Simulation summary

Formula; System; Theory; Remark; Result
bare Pt(111); ordered monolayer of the carboxylic acid C12H24O2 (R-COOH → RCOO* + ½ H2, R = undecyl), 4.28 molecules per nm², 2 per cell; optB88-vdW on rev-vdW-DF2 geometries; not checked against measurements; monolayer formation energy per molecule from the uncoated substrate and the vapor (negative values favorable) -1.50 eV
bare rutile SnO2(110); ordered monolayer of the amine C4H11N (R-NH2 → RNH2*, R = butyl), 4.66 molecules per nm², 2 per cell; rev-vdW-DF2; "not checked against measurements; sensitive to the slab's thickness; not every molecule is bonded to the surface"; "monolayer formation energy per molecule from the uncoated substrate and the vapor (negative values favorable) -1.54 eV; reaction energy per unit area relative to the uncoated surface and gas-phase molecules (negative = favorable) -7.2 eV/nm²"
β-Ga2O3, clean (010) surface; ordered monolayer of the thiol C4H10S (R-SH → RS* + H*, R = butyl, H* on a surface anion), 2.91 molecules per nm², 2 per cell; r2SCAN+rVV10 on rev-vdW-DF2 geometries; "not checked against measurements; the uncoated surface has a lower, rebuilt form"; monolayer formation energy per molecule from the uncoated substrate and the vapor (negative values favorable) -2.81 eV
bare tetragonal SrTiO3(001), SrO-ended; ordered monolayer of the amine C10H6F17N (R-NH2 → RNH2*, R = 1H,1H,2H,2H-perfluorodecyl), 3.3 molecules per nm², 1 per cell; r2SCAN+rVV10 on rev-vdW-DF2 geometries; not checked against measurements; monolayer formation energy per molecule from the uncoated substrate and the vapor (negative values favorable) -1.51 eV
(001) face of bare monoclinic HfO2; ordered monolayer of the phosphonic acid C6H6F9O3P (R-PO(OH)2 → RPO3H* + H*, R = 1H,1H,2H,2H-perfluorohexyl, H* on a surface anion), 2.53 molecules per nm², 2 per cell; rev-vdW-DF2; "not checked against measurements; the surface may rebuild to a lower form; protons moved, so the layer isn't quite the equation's product; includes a rearrangement of the surface"; "monolayer formation energy per molecule from the uncoated substrate and the vapor (negative values favorable) -4.23 eV; reaction energy per unit area relative to the uncoated surface and gas-phase molecules (negative = favorable) -10.7 eV/nm²"
bare Al(111); ordered monolayer of the alcohol C12H26O (R-OH → RO* + ½ H2, R = dodecyl), 4.84 molecules per nm², 1 per cell; optB88-vdW on rev-vdW-DF2 geometries; "not checked against measurements; a thicker slab binds a little more weakly"; monolayer formation energy per molecule from the uncoated substrate and the vapor (negative values favorable) -2.42 eV
(001) face of bare monoclinic ZrO2; ordered monolayer of the thiol C6H6S (R-SH → RS* + H*, R = phenyl, H* on a surface anion), 3.73 molecules per nm², 1 per cell; rev-vdW-DF2; "not checked against measurements; the surface may rebuild to a lower form"; "monolayer formation energy per molecule from the uncoated substrate and the vapor (negative values favorable) -1.57 eV; reaction energy per unit area relative to the uncoated surface and gas-phase molecules (negative = favorable) -5.9 eV/nm²"
bare Ag(111); ordered monolayer of the alkyne C20H38 (R-C≡CH → RCC* + ½ H2, R = octadecyl), 4.63 molecules per nm², 1 per cell; BEEF-vdW on rev-vdW-DF2 geometries; not checked against measurements; "monolayer formation energy per molecule from the uncoated substrate and the vapor (negative values favorable) -0.78 eV; Φ_bare 4.64 eV"
bare TiN(100); ordered monolayer of the carboxylic acid C7HF5O2 (R-COOH → RCOO* + ½ H2, R = pentafluorophenyl), 3.74 molecules per nm², 2 per cell; BEEF-vdW on rev-vdW-DF2 geometries; not checked against measurements; "monolayer formation energy per molecule from the uncoated substrate and the vapor (negative values favorable) -2.58 eV; Φ_bare 3.15 eV"
Rh(111) (clean surface); ordered monolayer of the phosphonic acid C6H6F9O3P (R-PO(OH)2 → RPO3H* + ½ H2, R = 1H,1H,2H,2H-perfluorohexyl), 2.68 molecules per nm², 1 per cell; r2SCAN+rVV10 on rev-vdW-DF2 geometries; not checked against measurements; "monolayer formation energy per molecule from the uncoated substrate and the vapor (negative values favorable) -2.05 eV; Φ_bare 5.24 eV"
bare Ir(111); ordered monolayer of the alcohol C8H18O (R-OH → RO* + ½ H2, R = octyl), 3.93 molecules per nm², 1 per cell; r2SCAN+rVV10 on rev-vdW-DF2 geometries; "not checked against measurements; a thicker slab probably binds a little more strongly"; monolayer formation energy per molecule from the uncoated substrate and the vapor (negative values favorable) -0.71 eV
bare tetragonal W2N(001), of the β-Mo2N type; ordered monolayer of the carboxylic acid C5H10O2 (R-COOH → RCOO* + ½ H2, R = butyl), 3.64 molecules per nm², 2 per cell; BEEF-vdW on rev-vdW-DF2 geometries; "not checked against measurements; the uncoated surface has a lower, rebuilt form"; monolayer formation energy per molecule from the uncoated substrate and the vapor (negative values favorable) -2.74 eV